[PET-OMat-S+D3(BJ) (machine-learned potential)] WMoS₄, freestanding sheet: mean 2D Young's modulus = 128.2 N/m
[PBE] wurtzite AlSb (space group P63mc), on the lattice of GaSb: mean nearest-neighbor separation = 2.686 Å, ⟨dNN⟩ (Al site, 4-fold coordination) = 2.689 Å
[PBEsol] MgHgZn₂ (space group Fm3̄m, No. 225), same cell size and shape as MgAuZn₂: lowest Γ-point phonon frequency excluding acoustic modes (imaginary reported as negative) = 131.3 cm⁻¹
[SevenNet-0 (machine-learned potential)] SrCaRu₂O₆ (space group I4̄2m, No. 121) (remark: without LO-TO splitting): top zone-centre optical mode = 552 cm⁻¹
[PET-OMAD-S (machine-learned potential)] ScCu₂PS₂ (space group I4/mmm, No. 139), -2% [100] uniaxial strain: volume = 17.6 Å^3/atom
[GLLB-SC] Ga₂AlAs₃ (space group Imm2, No. 44), +1.6% biaxial strain parallel to (001), zero out-of-plane strain: computed minimum direct energy gap = 1.269 eV
[LDA] BC2As (space group Pmm2), +1% biaxial strain in the (100) plane: density of electronic states g(E) within roughly 0.2 eV on either side of the Fermi level = 0.023 states/eV per atom, strain energy = 3.528 meV per atom, direction-averaged in-plane stress σip (positive for tension) = 6.379 GPa
[PET-OMat-S (machine-learned potential)] purple plague (Al₂Au) (space group Fm3̄m, No. 225): bulk modulus K = 79 GPa
[r2SCAN] In₃Ga₄AlAs₈ (space group Pm, No. 6), biaxial ε∥ = +2%, (001) plane: volume = 25.6 Å^3/atom
[PBEsol] TiWCN (space group R3m, No. 160): crystal density = 10.83 g cm⁻³, mean nearest-neighbor separation = 2.115 Å, a-axis lattice constant = 3.026 Å, unit cell dimension c = 14.95 Å, ⟨dNN⟩ (W site, 6-fold coordination) = 2.162 Å
[HSE06] Si3Ge5 (space group Pmm2), -1.5% biaxial strain in the (100) plane: computed minimum direct energy gap = 0.992 eV
[PBE] SnGeSe2 (space group R-3m), -3% biaxial strain in the (11-20) plane: computed Eg = 0.00 eV